ferroelectric orthorhombic HfO2, tantalum-on-hafnium substitution complexed with an aluminum-on-hafnium substitution by HSE06 (remark: some electrons of Al_Hf–Ta_Hf(-4) may be the host's own; Al_Hf–Ta_Hf(-4) may not be converged; some electrons of Ta_Hf(-3) may be the host's own) => pair binding energy for Al_Hf′ + Ta_Hf′′′ -> (Al_Hf–Ta_Hf)′′′′ (isolated defects minus complex) -0.15 eV